Within r2SCAN shifted to the HSE06 gap, rhombohedral BaAgB9O15 (space group R3c) is found to have a refractive index at long wavelengths of 1.56, an electronic permittivity of 2.42, a refractive index at 589 nm of 1.57, a birefringence at long wavelengths of 0.002, a birefringence at 589 nm of 0.001 and a Abbe number of 77.